Simulation summary

- scission of the In-O linkage in In(OH)2(H2O)-OGa(OH)2(H2O), a cluster model for an oxide containing In, Ga, Zn or Sn such as IGZO or ITO, by H3PO4 in water, 3 further explicit waters, etchant at 1 mol/L, a path on which the metal first binds the new group: ωB97M-V/SMD//B3LYP-D4 (remark: this method missed its lab check; the change with temperature is unreliable; the metal has fewer neighbors than in many solids, so may react far more easily than its film; the metal may hold too few waters; ωB97M-V's barriers on metals are below measured ones; forms with a further bridge, which can be much lower, were left out) Gibbs free energy barrier at 80 °C (largest rise from the reactants or any preceding minimum) 44.5 kJ/mol, base-10 logarithm of the per-bond Eyring rate in s⁻¹ at 80 °C and an etchant concentration of 1 mol L⁻¹ 6.3, base-10 logarithm of the per-bond Eyring rate in s⁻¹ at 160 °C and an etchant concentration of 1 mol L⁻¹ 7.4
- reaction of F⁻ and NH4⁺ with Ge(OH)3-GeH3 in water breaking the Ge-Ge bond (cluster model of Ge), 3 further explicit waters, etchant at 1 mol/L, its parts already together, associative path: ωB97M-V/SMD//B3LYP-D4 (remark: this method missed its lab check; the change with temperature is unreliable; ωB97M-V's barriers for Ge and SiGe are far above those from measured etch rates) Gibbs free energy barrier at 80 °C (largest rise from the reactants or any preceding minimum) 145.2 kJ/mol, base-10 logarithm of the per-bond Eyring rate in s⁻¹ at 80 °C and a pre-associated etchant concentration of 1 mol L⁻¹ -8.6